Within hybrid DFT (HSE06), a 2D sheet of Bi2Sb4SeTe8 (remark: doubtful) is found to have a VBM depth below vacuum of 5.39 eV.